First-principles data

Calculations on adsorption structure of WF6 on bare, non-hydroxylated m-HfO2(-111) (molecularly adsorbed at 0.76 per nm²) with rev-vdW-DF2//r²SCAN+rVV10 (remark: not checked against measurements; at best metastable, as a reacted form is lower in r2SCAN+rVV10) yield an adsorbate binding energy E_b (more negative = stronger binding) of -2.11 eV.

Calculations on Ru(Me-amd)2(CO)2 adsorbed on Ru(0001) (Me-amd: N,N'-dimethylacetamidinate) with rev-vdW-DF2 (remark: this method missed its lab check) yield an adsorption energy ΔE_ads (exothermic negative) of -3.64 eV and a formation energy with Ru(s), CH4(g), NH3(g), H2O(g) and H2(g) as reference species of 9.51 eV.

Calculations on SOCl2/Si(100)-(2×1) with OH and H on opposite ends of each dimer and every OH on the same side of the row (molecularly adsorbed at 0.85 per nm²) with r²SCAN+rVV10 (remark: not checked against measurements; at best metastable, as a reacted form is lower in r2SCAN+rVV10) yield an adsorbate binding energy E_b (more negative = stronger binding) of -0.53 eV.

With HSE06-D3//r²SCAN+rVV10, we obtain for N2H4/a-Al2O3 with 7.2 surface OH groups per nm² (molecularly adsorbed at 0.90 per nm²) (remark: not checked against measurements; one small patch, and a learned potential made the glass; the surface is metastable, as it has a lower form) an adsorbate binding energy E_b (more negative = stronger binding) of -1.44 eV.

With rev-vdW-DF2//r²SCAN+rVV10, we obtain for HF adsorbed on amorphous SiO2 with 2.1 OSiMe3 and 2.1 OH per nm² (coverage 0.69 per nm², intact) (remark: not checked against measurements; distant slab atoms move, so it may depend on the cell's size; one small patch, and a learned potential made the glass; the surface is metastable, as it has a lower form) an adsorbate binding energy E_b (more negative = stronger binding) of -0.52 eV.

With rev-vdW-DF2, we obtain for BuPO3H2 adsorbed on bare β-Mo2N(001) (coverage 0.69 per nm², intact) (remark: the same calculation in r2SCAN+rVV10 missed its lab check; partly dissociated, with a bond stretched by over 18%; the surface is metastable, as it has a lower form; at best metastable, as a reacted form is lower in r2SCAN+rVV10) an adsorbate binding energy E_b (more negative = stronger binding) of -2.67 eV.

Calculations on Ru(EtCp)2 adsorbed on TiN(111), with a full layer of O in the places of the next N, and H on one O in three (molecularly adsorbed at 0.62 per nm²) with r²SCAN+rVV10 (remark: not checked against measurements; an idealized termination) yield an adsorbate binding energy E_b (more negative = stronger binding) of -1.18 eV.

With ωB97M-V//r²SCAN+rVV10, we obtain for AlMe2Cl adsorbed on GaAs(100)-(2×2), ending in As dimers with one H each (coverage 0.78 per nm², intact) (remark: not checked against measurements; counts from the monomer, though the vapour can be largely dimers) an adsorbate binding energy E_b (more negative = stronger binding) of -1.20 eV.

With RPA+rSE@PBEsol//r²SCAN+rVV10, we obtain for HF adsorbate on a hydroxylated TiO2(001) anatase surface with a terminal OH coverage of 4.7 per nm² (molecularly adsorbed at 0.78 per nm²) (remark: not checked against measurements; the real surface's reconstruction is left out; at best metastable, as a reacted form is lower in r2SCAN+rVV10) an adsorbate binding energy E_b (more negative = stronger binding) of -0.61 eV.

Calculations on MoOF adsorbed on Mo(110) precovered with 6.2 O per nm² (1.12 nm² cell) with rev-vdW-DF2 (remark: this method missed its lab check on clean surfaces; the layer rearranges into a higher form than its reference, and a lower one may exist) yield an adsorption energy ΔE_ads (exothermic negative) of -4.79 eV and a ΔE_ads relative to the clean surface (positive = weaker adsorption) of 0.81 eV.

Calculations on adsorbed SiCl4 on the hydroxylated (001) surface of monoclinic ZrO2, with 7.5 bridging OH groups per nm² (molecularly adsorbed at 0.93 per nm²) with HSE06-D3//r²SCAN+rVV10 (remark: not checked against measurements) yield an adsorbate binding energy E_b (more negative = stronger binding) of -1.85 eV.

With ωB97M-V//r²SCAN+rVV10, we obtain for ZrCp(NMe2)3 adsorbed on hydroxylated hexagonal La2O3(0001), with 10.0 OH per nm² (molecularly adsorbed at 0.83 per nm²) (remark: not checked against measurements; one of several forms of this termination; the surface is metastable, as it has a lower form) an adsorbate binding energy E_b (more negative = stronger binding) of -1.28 eV.

With RPBE-D3//r²SCAN+rVV10, we obtain for CF3COOH on amorphous Si3N4 bearing NH2 and NH at 4.3 and 4.3 per nm², respectively (molecularly adsorbed at 0.86 per nm²) (remark: not checked against measurements; one small patch, and a learned potential made the glass; the surface is metastable, as it has a lower form; at best metastable, as a reacted form is lower in r2SCAN+rVV10) an adsorbate binding energy E_b (more negative = stronger binding) of -0.93 eV.

With r²SCAN+rVV10, we obtain for SiH2 adsorbed on Ir(111)-(2×2)-O with 0.25 ML O in fcc hollows (molecularly adsorbed at 0.98 per nm²) (remark: not checked against measurements; at best metastable, as a reacted form is lower in r2SCAN+rVV10; a bond of the surface opens) an adsorbate binding energy E_b (more negative = stronger binding) of -4.68 eV.

With RPBE//rev-vdW-DF2, we obtain for CH2CCH2 on δ-Ni2Si(100), Ni-terminated, in the b < a < c axis setting (remark: the same calculation in rev-vdW-DF2 missed its lab check) an adsorption energy ΔE_ads (exothermic negative) of -0.88 eV and a ΔE_form (ref. CH4(g) and H2(g)) of 3.96 eV.

Calculations on HfCl4 adsorbed on bare Ni(111) (coverage 1.20 per nm², intact) with rev-vdW-DF2 (remark: the same calculation in r2SCAN+rVV10 missed its lab check) yield an adsorbate binding energy E_b (more negative = stronger binding) of -1.73 eV.

Calculations on Ni(PF3)4 adsorbed on (111)-oriented NiSi with Ni/Si termination after predeposition of 13.0 Si atoms/nm² (A = 1.54 nm²) with r²SCAN+rVV10//rev-vdW-DF2 (remark: the same calculation in rev-vdW-DF2 missed its lab check on clean surfaces; the search may have missed a lower arrangement of the layer) yield an adsorption energy ΔE_ads (exothermic negative) of -0.61 eV and a ΔE_ads relative to the clean surface (positive = weaker adsorption) of 0.02 eV.

Calculations on HfCl4 adsorbate on a hydroxylated In2O3(111) surface (bixbyite structure) with a bridging OH coverage of 3.4 per nm² (molecularly adsorbed at 0.56 per nm²) with HSE06-D3//r²SCAN+rVV10 (remark: not checked against measurements; at best metastable, as a reacted form is lower in r2SCAN+rVV10; a bond of the surface opens) yield an adsorbate binding energy E_b (more negative = stronger binding) of -3.31 eV.

Calculations on SiMe(OMe)3 adsorbed on bare Cu(111) (molecularly adsorbed at 1.14 per nm²) with r²SCAN+rVV10 (remark: this method missed its lab check) yield an adsorbate binding energy E_b (more negative = stronger binding) of -1.02 eV.

Calculations on atomic nitrogen on the bare Co(0001) surface (adsorbate surface density 1.19 × 10¹⁸ m⁻²) with RPBE (remark: the same calculation in r2SCAN+rVV10 missed its lab check) yield an adsorbate binding energy E_b (more negative = stronger binding) of -4.89 eV and a ΔE_ads relative to ½ N2(g) of 0.18 eV.

Calculations on AlHF2 on Al/Co-terminated CoAl(110) with RPBE//rev-vdW-DF2 (remark: the same calculation in rev-vdW-DF2 missed its lab check) yield an adsorption energy ΔE_ads (exothermic negative) of -2.07 eV and a formation energy relative to Al(s), HF(g) and H2(g) of -4.15 eV.

With r²SCAN+rVV10, we obtain for Ru(EtCp)2 adsorbed on W(110), with half a layer of O in threefold hollows (2×1) (molecularly adsorbed at 0.88 per nm²) (remark: not checked against measurements) an adsorbate binding energy E_b (more negative = stronger binding) of -1.05 eV.

With r²SCAN+rVV10//rev-vdW-DF2, we obtain for CH3CH(CH3)NCHCHNC(CH2)CH3 on Al/Ni-terminated NiAl(110) (remark: the same calculation in rev-vdW-DF2 missed its lab check) an adsorption energy ΔE_ads (exothermic negative) of -3.03 eV and a formation energy referenced to gas-phase CH4, NH3 and H2 of 7.84 eV.

Calculations on SiMe3(OMe) adsorbed on bare Ge(100), with buckled dimers (p(2×2)) (molecularly adsorbed at 0.78 per nm²) with HSE06-D3//r²SCAN+rVV10 (remark: the same calculation in r2SCAN+rVV10 missed its lab check) yield an adsorbate binding energy E_b (more negative = stronger binding) of -1.10 eV.

Calculations on AlHF2(ads) on Al3Ti(110) with Al termination with r²SCAN+rVV10//rev-vdW-DF2 (remark: the same calculation in rev-vdW-DF2 missed its lab check) yield an adsorption energy ΔE_ads (exothermic negative) of -2.13 eV and a formation energy relative to Al(s), HF(g) and H2(g) of -4.30 eV.